formula & space group & theory & enthalpy of formation [eV per atom] \\
\hline
HfTiV2O8 & Cmm2 & PBE & -2.79 \\